Task: estimate the MACE-MPA-0 (machine-learned potential) result for double perovskite CdBa2TeO6.
Answer: formation energy -2.08 eV/atom